zincite (ZnO) by DFT (PBEsol) => lowest optical phonon at the zone centre (negative if imaginary) 88.53 cm⁻¹, mean lattice thermal conductivity at 300 K 45.75 W/(m K), lattice thermal conductivity across the c axis at 300 K 43.37 W/(m K), lattice thermal conductivity along the c axis at 300 K 50.50 W/(m K), mean lattice thermal conductivity at 300 K with a single isotope of each element 50.60 W/(m K) [measured: thermal conductivity = 54 W/(m K) (hexagonal, 300 K, mean over crystal axes), thermal conductivity = 60 W/(m K) (wurtzite, in the basal plane), thermal conductivity = 54 W/(m K) (single crystal, along c, 300 K)]
GeSi₅ [I-4m2], -1% uniaxial strain parallel to [110] by r2SCAN meta-GGA => lowest optical phonon at the zone centre (negative if imaginary) 122.6 cm⁻¹, mean lattice thermal conductivity at 300 K 69.31 W/(m K), lattice thermal conductivity across the c axis at 300 K 76.01 W/(m K), mean lattice thermal conductivity at 300 K with a single isotope of each element 77.25 W/(m K)
Ge5S4Se [R-3m] by DFT (PBEsol) => lowest optical phonon at the zone centre (negative if imaginary) -89.91 cm⁻¹
NaLaHf₂O₆ [R3] by HSE12s => lowest optical phonon at the zone centre (negative if imaginary) 82.48 cm⁻¹
TiMo₂ [Cmmm] by PET-OMat-S (machine-learned potential) => lowest optical phonon at the zone centre (negative if imaginary) 128.5 cm⁻¹
Bi₂OS₂ [P4/nmm], biaxially strained by +3% in the (001) plane, cell otherwise fixed by HSE06+D3 => lowest optical phonon at the zone centre (negative if imaginary) -116.7 cm⁻¹
Al₃N₂As [I-4m2], in the unit cell of Al₃N₂P by HISS => lowest optical phonon at the zone centre (negative if imaginary) 149.7 cm⁻¹
AuCuGa2Te4 [I-42m] by PET-OMAD-S+D3(BJ) (machine-learned potential) => lowest optical phonon at the zone centre (negative if imaginary) 28.39 cm⁻¹